Computed values

Mg3TaPd4 (P4/mmm), (110) surface, 6.2 Å film | DFT (r2SCAN) | mean nearest-neighbour distance 2.698 angstrom | film thickness measured between the outermost atomic centers 4.601 angstrom | minimum atomic pair distance r_min 2.652 angstrom
Fe₄Ge, slab cut parallel to the (110) plane, about 9 Å thick, with Co for the outermost Fe | DFT (PBEsol) | mean nearest-neighbour distance 2.392 angstrom | height difference Δz between the highest and lowest atoms 7.546 angstrom | substituent–host NN distance in the slab 2.364 angstrom
Ir8Pt (I4/mmm), (101) surface, 10.4 Å film | DFT (r2SCAN) | mean nearest-neighbour distance 2.612 angstrom | film thickness measured between the outermost atomic centers 8.932 angstrom | minimum atomic pair distance r_min 2.569 angstrom
Cs₂CuAuI₆(100) surface (I4/mmm), 12.1 Å film | hybrid DFT (HSE06) | mean nearest-neighbour distance 2.875 angstrom | film thickness measured between the outermost atomic centers 12.11 angstrom | minimum atomic pair distance r_min 2.438 angstrom
Mn₂Ga₅(100) surface (P4/mbm), 13.0 Å film | DFT (r2SCAN) | mean nearest-neighbour distance 2.590 angstrom | film thickness measured between the outermost atomic centers 12.55 angstrom | minimum atomic pair distance r_min 2.493 angstrom
Rb₂K₂CdP₂(11-20) surface (R-3m), 14.5 Å film | hybrid DFT (HSE06) | mean nearest-neighbour distance 2.902 angstrom | film thickness measured between the outermost atomic centers 12.09 angstrom | minimum atomic pair distance r_min 2.398 angstrom
TiRh, slab cut parallel to the (001) plane, about 8 Å thick, with Au for the outermost Rh | DFT (PBEsol) | mean nearest-neighbour distance 2.559 angstrom | height difference Δz between the highest and lowest atoms 6.972 angstrom | substituent–host NN distance in the slab 2.574 angstrom
LiSb₃O₄Cl₂(110) surface (Amm2), 7.5 Å film | hybrid DFT (HSE06) | mean nearest-neighbour distance 2.061 angstrom | film thickness measured between the outermost atomic centers 8.570 angstrom | minimum atomic pair distance r_min 1.867 angstrom
Ru₄Ir(10-11) surface (R-3m), 9.2 Å film | DFT (r2SCAN) | mean nearest-neighbour distance 2.588 angstrom | film thickness measured between the outermost atomic centers 8.495 angstrom | minimum atomic pair distance r_min 2.543 angstrom
ordered Cd₀.₈Zn₀.₂Se(11-20) surface (R3m), 6.3 Å film | hybrid DFT (HSE06) | mean nearest-neighbour distance 2.551 angstrom | film thickness measured between the outermost atomic centers 4.669 angstrom | minimum atomic pair distance r_min 2.396 angstrom
NaBaSrO6I (F-43m) | DFT (PBEsol) (remark: doubtful) | mean nearest-neighbour distance 2.150 angstrom
Mg2Y3Sc (P4/mmm), (101) surface, 7.0 Å film | DFT (r2SCAN) | mean nearest-neighbour distance 3.268 angstrom | film thickness measured between the outermost atomic centers 5.457 angstrom | minimum atomic pair distance r_min 3.210 angstrom
Fe5PtPdNi3 (Amm2), (010) surface, 3.6 Å film | DFT (PBEsol) | mean nearest-neighbour distance 2.404 angstrom | film thickness measured between the outermost atomic centers 2.918 angstrom | minimum atomic pair distance r_min 2.322 angstrom
ScNi, (110) film, about 9 Å thick, with Cu for the outermost Ni | DFT (PBEsol) | mean nearest-neighbour distance 2.590 angstrom | height difference Δz between the highest and lowest atoms 6.900 angstrom | substituent–host NN distance in the slab 2.625 angstrom
ordered Mg₂In₂.₅Ga₀.₅(001) surface (P-1), 13.5 Å film | DFT (r2SCAN) | mean nearest-neighbour distance 2.970 angstrom | film thickness measured between the outermost atomic centers 11.86 angstrom | minimum atomic pair distance r_min 2.916 angstrom
Ti₂W(010) surface (P2₁/m), 11.2 Å film | DFT (r2SCAN) | mean nearest-neighbour distance 2.640 angstrom | film thickness measured between the outermost atomic centers 8.864 angstrom | minimum atomic pair distance r_min 2.582 angstrom
Mg5Rh6Sn (Cmmm), (010) surface, 19.7 Å film | DFT (r2SCAN) | mean nearest-neighbour distance 2.664 angstrom | film thickness measured between the outermost atomic centers 17.84 angstrom | minimum atomic pair distance r_min 2.612 angstrom
In₆Ga₂TeSe₇ (Cm), 2D slab, 2 layers | HSE06+D3 | mean nearest-neighbour distance 2.583 angstrom | height difference Δz between the highest and lowest atoms 13.98 angstrom | average interlayer spacing 8.603 angstrom
CsTlTeSe₂(010) surface (C2/m), 8.1 Å film | DFT (r2SCAN) | mean nearest-neighbour distance 2.967 angstrom | film thickness measured between the outermost atomic centers 5.562 angstrom | minimum atomic pair distance r_min 2.620 angstrom
Co₂AlSi, slab cut parallel to the (110) plane, about 8 Å thick (on the ordered crystal's own axes), with Zn for the outermost Al | DFT (PBEsol) | mean nearest-neighbour distance 2.343 angstrom | height difference Δz between the highest and lowest atoms 5.882 angstrom | substituent–host NN distance in the slab 2.554 angstrom
MnB(001) surface (Cmcm), 17.6 Å film | DFT (r2SCAN) | mean nearest-neighbour distance 1.973 angstrom | film thickness measured between the outermost atomic centers 16.24 angstrom | minimum atomic pair distance r_min 1.758 angstrom
Tc₂P₃(100) surface (C2/m), 20.4 Å film | DFT (r2SCAN) | mean nearest-neighbour distance 2.337 angstrom | film thickness measured between the outermost atomic centers 18.95 angstrom | minimum atomic pair distance r_min 2.227 angstrom
Y₄SiAs₂Se(100) surface (I-4m2), 5.7 Å film | DFT (r2SCAN) | mean nearest-neighbour distance 2.865 angstrom | film thickness measured between the outermost atomic centers 3.137 angstrom | minimum atomic pair distance r_min 2.827 angstrom
K3InBr4 (I4/mmm), (100) surface, 13.1 Å film | hybrid DFT (HSE06) | mean nearest-neighbour distance 3.239 angstrom | film thickness measured between the outermost atomic centers 10.16 angstrom | minimum atomic pair distance r_min 3.066 angstrom